Computed values

Within DFT-PBEsol, interstitial O at the metastable form of the coincidence interface of NiAl(110) with N-terminated wurtzite AlN(000-1) (one solute atom per 0.93 nm², matched at 8:11 surface cells, rotated by 12.4°, AlN strained by 3.7% and -2.7%) (remark: not checked against measurements; an idealized interface, with no sites tried inside the AlN; the clean interface may be only metastable; it's nearly two separate defects in one place) is found to have a ground-state-site segregation energy from an interstitial site in bulk NiAl (negative if energetically favourable) of -2.69 eV.